DFT results

LAK on r2SCAN geometries run on amorphous InGaZnO4 of low density (5.53 g/cm³), O atom (bonded to 1 In, 1 Ga and 1 Zn; 3.68 Å from the defect) at interstitial H (charge -1; as a hydroxyl; nearest metals Zn at 2.4 Å, Zn at 2.6 Å, In at 2.8 Å, Zn at 3.2 Å and In at 3.3 Å) (remark: such values missed their lab check; a learned potential made the glass; metals trap two of the electrons, and in HSE06 such forms are almost never as stable as charge +1; the sign means little, as η is near 1) finished: ¹⁷O quadrupolar coupling constant C_Q = -4.47 MHz
HSE06 on r2SCAN geometries run on amorphous In-Ga-Zn oxide (In:Ga:Zn = 3:1:2), O atom (bonded to 1 In and 3 Zn; 3.95 Å from the defect) at an O vacancy (charge 0; the missing O was bonded to 1 In, 1 Ga and 2 Zn; nearest metals Ga at 1.8 Å, Zn at 1.9 Å, Zn at 2.4 Å, In at 2.5 Å and In at 3.4 Å) (remark: such values missed their lab check; a learned potential made the glass) finished: ¹⁷O quadrupolar coupling constant C_Q = 2.37 MHz